Computed values

Crystal & Space group & System & Method & Remark & Result \\
\hline
Zr$_3$S$_3$Se$_2$Te & Cm, No. 8 & (001) plane strained biaxially by -4.5% & BEEF-vdW & - & density of states within about 0.2 eV of the Fermi level 0.186 states/eV per atom \\
Ga$_2$TeS & P$\bar{6}$m2, No. 187 & P3m1 chemical order, 0% hetero-pairs & MS2 & doubtful: it includes the strain energy of another functional's geometry & energy relative to the P63mc order 0.227 meV/atom \\
MgRaPH & P3m1, No. 156 & - & PBEsol & - & elastic constant C13 26.22 GPa; elastic constant C33 44.11 GPa; elastic constant C44 34.57 GPa; Poisson's ratio (Hill average) 0.241; longitudinal speed of sound in a polycrystal 3.855 km/s; transverse speed of sound in a polycrystal 2.252 km/s \\
CsCl-type AlFe & - & - & LDA & - & net moment 0.32 μB per atom \\
ZnCdS$_2$ & P4/mmm, No. 123 & - & N12 & - & elastic constant C13 61.83 GPa; elastic constant C33 129.7 GPa; elastic constant C44 42.46 GPa; Poisson's ratio (Hill average) 0.301; longitudinal speed of sound in a polycrystal 4.918 km/s; transverse speed of sound in a polycrystal 2.622 km/s \\
Sr$_5$N$_2$Se$_2$ & C2/m, No. 12 & - & PBEsol & - & energy of formation -1.21 eV per atom \\
LaNaRb$_2$F$_6$ & I4/m, No. 87 & - & PET-MAD-S 1.6 (machine-learned potential) & - & volume 18.6 Å³ per atom \\
A15 PtV$_3$ & - & - & PET-OMat-S (machine-learned potential) & - & energy of formation -0.43 eV per atom \\